DFT results

1. NiO in Fm-3m: DFT (r2SCAN) (remark: not the ground state; doubtful) largest spin moment on one atom 1.694 μB [measured: ordered moment = 2 μB (rock salt, for Ni)]
2. NiBiAsO5 in P-1: PBE+U largest spin moment on one atom 1.800 μB
3. Li2MgNi in P-43m: DFT-PBE largest spin moment on one atom 0.000 μB
4. Ba2YNi3O7 in Pmmm: DFT (r2SCAN) largest spin moment on one atom 1.500 μB
5. BeMnFeNi in P1: DFT-PBE largest spin moment on one atom 2.700 μB
6. Li2VCrO4 in C2/m: DFT (LDA) largest spin moment on one atom 2.128 μB
7. Cd2MnSeTe2 in Imm2, -3% biaxial strain in the (001) plane: DFT (LDA) largest spin moment on one atom 4.666 μB
8. EuMg2Sb2 in P-3m1, at 6 GPa: DFT (r2SCAN) largest spin moment on one atom 6.855 μB
9. NaFeO2 in C2/m, -0.5% biaxial strain in the (100) plane: DFT-PBE largest spin moment on one atom 3.790 μB, energy relative to the unstrained cell 0.438 meV/atom, mean in-plane stress, positive in tension -1.057 GPa [measured: unstrained NaFeO2 (β, Pna21): ordered moment = 4.2 μB (for Fe, 290 K)]
10. Y3Fe4Zn4 in I-43m: DFT-PBE largest spin moment on one atom 1.930 μB
11. TiNbCrN3 in P3m1: hybrid DFT (HSE06) largest spin moment on one atom 2.696 μB
12. K2Mn4Zn2O7 in P42/mnm: DFT (r2SCAN) largest spin moment on one atom 4.370 μB